{"compound": "niobium nickel phosphide (Nb₄NiP)", "space_group": "#124", "system": "neutral P_Ni center, 24-atom cell, from the pure elements", "method": "HSE06", "remark": "doubtful: it includes the strain energy of another functional's geometry", "formation energy [eV]": -2.77}
{"compound": "Sn₂PtS₂Se₄", "space_group": "#156", "system": "neutral V_S center (next to 3 Sn), 36-atom cell, from the pure elements", "method": "r2SCAN", "remark": "doubtful: it includes the strain energy of another functional's geometry", "formation energy [eV]": 1.71}
{"compound": "La2CoGe2", "space_group": "C2/m", "system": "neutral Co-on-Ge antisite (9-fold site), 30-atom cell, from the pure elements", "method": "r²SCAN+rVV10", "remark": "doubtful: it includes the strain energy of another functional's geometry", "formation energy [eV]": 1.84}
{"compound": "Sn₃Ge₃Si", "space_group": "#8", "system": "neutral V_Sn center (site 4 of 6), 42-atom cell, from the pure elements", "method": "PBEsol", "formation energy [eV]": 1.32}
{"compound": "Zr₃IrRhNiAl₃", "space_group": "#143", "system": "neutral Al_Zr center, 27-atom cell, from the pure elements", "method": "HSE06", "remark": "doubtful: it includes the strain energy of another functional's geometry", "formation energy [eV]": 1.09}
{"compound": "B₃PAsSb", "space_group": "#8", "system": "neutral V_Sb center, 36-atom cell, from the pure elements", "method": "PET-OMat-S (machine-learned potential)", "remark": "doubtful: this method may have relaxed the cell to another structure than the given one", "formation energy [eV]": 4.04}
{"compound": "In₅AlP₄Sb₂", "space_group": "#25", "system": "neutral Sb_In center (next to 2 P and 2 Sb), 24-atom cell, from the pure elements", "method": "r²SCAN+D3(BJ)", "formation energy [eV]": 1.88}
{"compound": "Y6GaAs2Se3", "space_group": "C2/m", "system": "neutral C interstitial, 36-atom cell, from the pure elements", "method": "PBEsol", "remark": "doubtful: it relaxed to a cell whose proportions differ from the given one's by over 8%", "formation energy [eV]": 1.24}
{"compound": "Pd8InSn2", "space_group": "Immm", "system": "neutral Sn vacancy, 33-atom cell, from the pure elements", "method": "SevenNet-l3i5 (machine-learned potential)", "formation energy [eV]": 3.05}
{"compound": "PbC2N2S2", "space_group": "C2/c", "system": "neutral N interstitial, 28-atom cell, from the pure elements", "method": "SevenNet-l3i5 (machine-learned potential)", "formation energy [eV]": 1.43}
{"compound": "Ti₄GaC₂S", "space_group": "#187", "system": "neutral V_S center, 32-atom cell, from the pure elements", "method": "PBEsol", "formation energy [eV]": 3.71}
{"compound": "Ba-Ca-Zn-Sn compound BaCaZn₂Sn₂", "space_group": "#164", "system": "neutral V_Ba center, 24-atom cell, from the pure elements", "method": "PBEsol", "remark": "doubtful: it relaxed to a cell whose proportions differ from the given one's by over 8%", "formation energy [eV]": 3.20}
{"compound": "Ni3Sn7", "space_group": "Im-3m", "system": "neutral Sn-on-Ni antisite, 40-atom cell, Sn-rich", "method": "r²SCAN+rVV10", "formation energy [eV]": 1.66}
{"compound": "La-Pd-Ag-In compound LaPdAg₂In₄", "space_group": "#166", "system": "neutral Ag_Pd center, 32-atom cell, from the pure elements", "method": "HSE06", "remark": "doubtful: it includes the strain energy of another functional's geometry", "formation energy [eV]": 1.32}
{"compound": "Ag2Zn5Al", "space_group": "I4/mmm", "system": "neutral Ag vacancy, 32-atom cell, from the pure elements", "method": "r²SCAN+SOC", "formation energy [eV]": 0.25}
{"compound": "Al₇P₂As₃Sb₂", "space_group": "#160", "system": "neutral Alᵢ center, 56-atom cell, from the pure elements", "method": "SevenNet-0 (machine-learned potential)", "formation energy [eV]": 1.62}
{"compound": "Mn3Co4Al", "space_group": "I4/mmm", "system": "neutral Co-on-Al antisite, 32-atom cell, from the pure elements", "method": "PBEsol", "formation energy [eV]": 1.94}
{"compound": "Ti3Al", "space_group": "I4/mmm", "system": "neutral B interstitial, 36-atom cell, Ti-rich", "method": "HSE06", "remark": "doubtful: it includes the strain energy of another functional's geometry", "formation energy [eV]": -0.38}
{"compound": "vanadium iridium germanide (V₆IrGe)", "space_group": "#200", "system": "neutral vanadium-on-Ge antisite, 32-atom cell, from the pure elements", "method": "PBEsol", "formation energy [eV]": 1.00}
{"compound": "Nb-Mo-Ru compound Nb₂MoRu", "space_group": "#225", "system": "neutral V_Ru center, 32-atom cell, from the pure elements", "method": "PET-OMAD-S (machine-learned potential)", "formation energy [eV]": 2.93}
{"compound": "SnGe7SeTe7", "space_group": "P1", "system": "neutral Ge vacancy (site 6 of 7), 32-atom cell, from the pure elements", "method": "r2SCAN", "remark": "doubtful: it includes the strain energy of another functional's geometry", "formation energy [eV]": 0.10}
{"compound": "Mg-Pt-Pd-Ag compound MgPtPdAg", "space_group": "#47", "system": "neutral V_Pt center, 32-atom cell, from the pure elements", "method": "r2SCAN", "formation energy [eV]": 1.42}
{"compound": "Sn₂Si₅CGe₆", "space_group": "#1", "system": "neutral V_Si center (site 5 of 5), 28-atom cell, from the pure elements", "method": "LDA", "remark": "doubtful: it includes the strain energy of another functional's geometry", "formation energy [eV]": 1.01}
{"compound": "V₂W₂CN₃", "space_group": "#42", "system": "neutral v_V center, 24-atom cell, from the pure elements", "method": "PBEsol", "formation energy [eV]": 4.40}